{"compound": "scandium monoarsenide", "space_group": "F4̄3m", "method": "MACE-MPA-0 (machine-learned potential)", "E_form [eV per atom]": -0.89, "experiment": "ScAs (NaCl type, Fm-3m): formation enthalpy -272.7 kJ/mol, or -1.413 eV/atom (298 K)"}
{"compound": "ordered CaTe₀.₅Se₀.₅", "space_group": "P4/mmm", "method": "PBEsol", "density ρ [g/cm³]": 4.196, "avg. NN distance rNN [Å]": 2.963, "a-axis length [Å]": 4.320, "c [Å]": 24.32}
{"compound": "Ti₂NbVO₈", "space_group": "Cmm2", "method": "MACE-MPA-0 (machine-learned potential)", "GH [GPa]": 78.66, "Hill-averaged Young's modulus [GPa]": 203.7}
{"compound": "CaMg₄La", "space_group": "F4̄3m", "method": "r2SCAN", "calculated Eg [eV]": 0.00}